* GeSn4C (space group Cm): r2SCAN+SOC density of electronic states g(E) within roughly 0.2 eV on either side of the Fermi level 0.120 states/eV per atom